LAK on r2SCAN geometries predicts that Ge (Fd-3m) with Cd on 3.12% of the Ge sites (1.4×10²¹ cm⁻³) (periodic array of neutral dopants, at the undoped r2SCAN lattice, no spin-orbit coupling, conduction band edge taken at L) (remark: not checked against measurements) has a CBM-referenced Gamma-valley energy of the dopant-free host of 0.032 eV, a Δ(EΓ − Ec) of the Γ conduction valley on doping of -0.004 eV, a CBM-referenced energy of the pristine host's conduction valley at 0.81 of the Γ→X path of 0.301 eV and a change in E_valley − Ec on doping for the conduction valley at k = 0.81 ΓX of 0.016 eV.